DFT results

Within HSE06//r2SCAN+rVV10, the removal of one surface atom as GaF3(g) on reconstruction of the clean β-phase Ga2O3 (010) face, with 10.2 O removed per nm² and 2 F put in place of each (1.37 nm² cell) (remark: not checked against measurements; a rebuilt layer, which a real surface needn't reach; an upper bound) is found to have a lowest removal energy found among the sites, with any ligands supplied by the surface of 1.98 eV.